Nb2Mo3Se10 (space group Cm) by r²SCAN -> DOS within ~0.4 eV of EF 0.280 states/eV per atom
RuCu3Zn4 (space group P4/mmm), neutral ruthenium on the zinc site, periodic cell with 32 atoms by OFR2 -> DOS within ~0.4 eV of EF 0.421 states/eV per atom